{"formula": "TlAgV2O6", "sg": "C2/c", "xc": "r2SCAN", "hole eff. mass (4° from bc-plane normal) [m_e]": 10, "hole effective mass along [010] [m_e]": 15, "effective mass of holes at 4° to the c-axis [m_e]": 19}
{"formula": "La3IrSn2", "sg": "Pnma", "xc": "r2SCAN", "ρλ along the worst axis [×10⁻¹⁶ Ω m²]": 293}